Simulation summary

Pb₂SeS (No. 129), periodic 2/2 multilayer
functional: PET-MAD-S 1.6 (machine-learned potential)
volume: 28.2 Å³ per atom